Computed values

Compound; Space group; Case; Functional; Result
C2H8BrN; C2/m; -; DFT-LDA; orientationally averaged effective hole mass (harmonic average) 1.883 m₀
Bi2Ba2O5; P2_1/c; +1.5% [010] uniaxial strain; DFT (PBEsol); "orientationally averaged effective hole mass (harmonic average) 1.359 m₀; E(ε) − E(0) 0.961 meV per atom; uniaxial normal stress (compression negative) 1.102 GPa"
arsenic pentachloride; P2_1/c; -; DFT-LDA; orientationally averaged effective hole mass (harmonic average) 3.743 m₀
Cu2MgSiSSe3; Cm; (001) in-plane biaxial strain of -1.6%; WC; orientationally averaged effective hole mass (harmonic average) 0.456 m₀